Calculated properties

Q: What does optPBE-vdW give for Pb2CrSbO6 [#12]?
A: The formation energy is -1.6 eV/atom.

Task: estimate the LAK result for W2CSi [#25] (remark: doubtful: it includes the strain energy of another functional's geometry).
Answer: formation energy 0.2 eV/atom

Task: estimate the GGA-PBEsol result for KIrSe2 [R-3m].
Answer: formation energy -0.6 eV/atom

Task: estimate the GGA-PBEsol result for ScAuS2 [#156].
Answer: formation energy -1.1 eV/atom

Task: estimate the LDA result for Na2PdO2 [#36] (remark: doubtful: it includes the strain energy of another functional's geometry).
Answer: formation energy -1.3 eV/atom

Q: What does HSE give for K2AlF5 [#123]?
A: The formation energy is -3.4 eV/atom.

Q: What does HSE give for AuCuGa [P3m1]?
A: The formation energy is -0.1 eV/atom.

Task: estimate the optB88-vdW result for NaLiNb2S4 [P-3m1].
Answer: formation energy -1.6 eV/atom

Q: What does GGA-PBEsol give for CsAlTe2 [I4/mcm]?
A: The formation energy is -0.8 eV/atom.

Q: What does r2SCAN+D3(BJ)-ATM+SOC give for Rh3P3I5Br [#157]?
A: The formation energy is -0.5 eV/atom.

Q: What does GGA-PBEsol give for CdLaPt2Al2 [#164]?
A: The formation energy is -0.8 eV/atom.

Task: estimate the LDA result for alpha-RbN3 (remark: doubtful: it includes the strain energy of another functional's geometry).
Answer: formation energy -0.4 eV/atom
When RbN3 (I4/mcm) is measured, the formation enthalpy is -0.29 kJ/mol.